First-principles data

crystal & symmetry & case & method & result \\
\hline
cubic Laves phase YCo2 & - & (111) surface, terminated by a half-occupied layer of Co, with Y beneath & DFT (r2SCAN) & outer atoms move out from slab middle (Co) -0.43 Å \\
cubic SrMn7O12 & - & (100) surface, terminated by 3 O (out of 4 O), with 4 Mn beneath and, on the other side, terminated by O (out of 4 O), with SrMn3O4, 4 O and 4 Mn beneath & DFT (r2SCAN) & mean surface energy 1.53 J/m²; mean tensile surface stress averaged over directions 1.7 N/m \\
Mg4VO5 & I4/m, no. 87 & (001) surface, Mg4VO5-terminated, with Mg4VO5 beneath, from the bulk band edges & hybrid DFT (HSE06) & electron affinity -0.4 eV \\
BaMnF4 & Cmc21, no. 36 & - & r2SCAN+U & nearest neighbours (Mn–F) 2.07 Å; nearest neighbours (Ba–F) 2.60 Å \\
defect chalcopyrite HgAl2Se4 & - & Se-on-Hg antisite (Se_Hg) & r2SCAN with HSE06 band edges & zero phonon line (electron capture at charge +1) 1.58 eV; relaxation energy (electron capture at charge +1) 0.43 eV; mean phonon energy (electron capture at charge +1) 30 meV; lower bound on the Huang Rhys factor (electron capture at charge +1) 14.4; classical barrier to nonradiative capture (electron capture at charge +1) 0.78 eV; emission peak if radiative (electron capture at charge +1) 1.15 eV \\
TlCrTe2 & P-3m1, no. 164 & - & r2SCAN+rVV10 & nearest neighbours (Cr–Te) 2.77 Å; nearest neighbours (Tl–Te) 3.43 Å \\
Ti4CO5 & C2/m, no. 12 & (001) surface, terminated by a half-occupied layer of O, with O and Ti beneath & r2SCAN+U & surface energy 0.8 J/m2 \\
In3GaO6 & R-3, no. 148 & F substitutional on O (F_O), site 18f at 0.02 0.2 0.4, in the growth that favours it most & r2SCAN with HSE06 band edges & formation energy with Fermi level at valence band top (charge +1) -2.96 eV; formation energy with Fermi level at valence band top (charge 0) 0.01 eV \\
Al2(SeO3)3 & P63/m, no. 176 & (10-11) surface, terminated by a half-occupied layer of O, with Se beneath, from the bulk band edges & hybrid DFT (HSE06) & electron affinity 1.8 eV \\
LaNi2P2 & I4/mmm, no. 139 & (001) surface, La-terminated, with P beneath & DFT (r2SCAN) & work function 2.9 eV \\
GaPSeS3 & P1, no. 1 & Se-on-Ga antisite (Se_Ga) & DD-RSH-CAM & transition level above valence band (+3/+2) 0.22 eV; transition level below conduction band (+3/+2) 3.45 eV; transition level above valence band (+2/+1) 0.43 eV; transition level below conduction band (+2/+1) 3.24 eV; transition level above valence band (+1/0) 1.21 eV; transition level below conduction band (+1/0) 2.46 eV \\
Cd2BeO3 & Cmc21, no. 36 & Cd-site vacancy (V_Cd) & r2SCAN with HSE06 band edges & zero phonon line (electron capture at charge -1) 0.79 eV; relaxation energy (electron capture at charge -1) 0.79 eV; mean phonon energy (electron capture at charge -1) 76 meV; lower bound on the Huang Rhys factor (electron capture at charge -1) 10.3; classical barrier to nonradiative capture (electron capture at charge -1) 0.00 eV \\